When K3MoCl6 [Fm-3m] is calculated with MACE-MPA-0 (machine-learned potential), the ΔHf is -1.61 eV atom⁻¹.

When a free-standing 2D crystal of Al4TeSe2S (+4% in-plane uniaxial strain perpendicular to the shortest lattice vector) is calculated with PBE+D3(BJ) (remark: doubtful), the EA is 3.86 eV.

When a sheet of Bi2InSbS6 is calculated with PBEsol, the calculated direct gap Eg,dir is 1.321 eV.

When BaCaHf2O6 [P4/mmm] is calculated with r2SCAN, the electron effective mass is 0.49 mₑ.

When BaSrHf2O6 [Pmm2] is calculated with PBE, the calculated direct gap Eg,dir is 3.754 eV.

We ran LAK on BaZrAl8 [C2/m] (+3.6% [010] uniaxial strain) and found that its DOS within ~0.2 eV of EF is 0.341 states/eV per atom.

We ran LDA on cubic SrRuO3 [Pm-3m] (remark: doubtful) and found that its ΔHf is -2.18 eV atom⁻¹.

Experimentally, GaAs (F-43m) has a bulk modulus of 75 GPa (cubic). We ran LDA on GaAs and found that its K0 is 73 GPa.

We ran optB88-vdW on CaYScTe2Se2 [P2/m] and found that its calculated direct gap Eg,dir is 0.646 eV.

We ran PBE+D3(BJ) on ordered Hf0.5Zr0.5Br4 [P2] (remark: doubtful) and found that its hole eff. mass (directional harmonic avg.) is 1.310 mₑ.

When CoSnH3 [Cmcm] (+1.5% [001] uniaxial strain) is calculated with PBE+D3(BJ), the volume is 10.1 Å3/atom.

We ran LDA on TiNbMo2 [C2/m] and found that its K0 is 222 GPa.